amorphous InGaZnO4 of low density (5.24 g/cm³), O atom (bonded to 2 In, 1 Ga and 1 Zn; 3.21 Å from the defect) at interstitial H (charge -1; as a hydroxyl; nearest metals Zn at 2.6 Å, In at 2.7 Å, In at 2.7 Å, Ga at 3.0 Å and Ga at 3.3 Å) | DFT (r2SCAN) (remark: not checked against measurements; a learned potential made the glass; metals trap two of the electrons, and in HSE06 such forms are almost never as stable as charge +1; includes a lasting rearrangement of the glass; without the cell's charged background, about 0.2 eV higher per unit of positive charge; with the core hole its sign may differ) | initial-state O 1s core-level shift (CLS) from the mean O binding energy in the defect-free film -0.23 eV | initial-state O 1s core-level binding energy shift relative to the same atom in the defect-free structure -0.32 eV
amorphous In-Ga-Zn oxide (In:Ga:Zn = 2:1:1), O atom (bonded to 2 In, 1 Ga and 1 Zn; 3.52 Å from the defect) at an O vacancy holding one H (charge +1; as H on metal; the missing O was bonded to 3 In and 1 Zn; nearest metals Zn at 1.9 Å, In at 2.1 Å, In at 2.5 Å, In at 2.6 Å and Zn at 3.5 Å) | DFT (r2SCAN) (remark: not checked against measurements; a learned potential made the glass; without the cell's charged background, about 0.2 eV higher per unit of positive charge; with the core hole its sign may differ) | initial-state O 1s core-level shift (CLS) from the mean O binding energy in the defect-free film 0.33 eV | initial-state O 1s core-level binding energy shift relative to the same atom in the defect-free structure 0.09 eV